First-principles data

## aminated monoclinic HfO2(001), with 3.8 bridging NH2 and 3.8 bridging OH per nm², O atom (bonded to O, and to N of the surface) of intact adsorbed O3, coverage 0.95 per nm²
r2SCAN on r2SCAN+rVV10 geometries results
remark: the surface is metastable, as it has a lower form; at best metastable, as a reacted form is lower; a bond of the surface opens; less sure, as electrons probably drifted into a level that the hole pulls down
O Bader charge (core-hole state, incl. hole charge): -0.11 e
adsorbate Bader electron gain in the core-hole state (overstates charge transfer): 0.52

## (101)-oriented alpha-cristobalite SiO2 with 4.9 Q3 Si-OH surface sites per nm², band of the O-H stretch of weakly hydrogen-bonded OH bonded to Si (the lower in wavenumber of 2 such; 2 modes per cell) at the reacting site after the step O-SiMe3* + AlCl3 → O-AlCl2* + SiMe3Cl (earlier: SiMe3(NMe2) binds at O-H and loses NMe2 as HNMe2), 1.6 nm² supercell
r2SCAN+rVV10 results
remark: such values missed their lab check in r2SCAN+rVV10; the product may have lower forms
intensity-weighted band center in the harmonic approximation: 3684 cm-1
harmonic frequency of the deuterated isotopologue (D replacing H): 2683 cm-1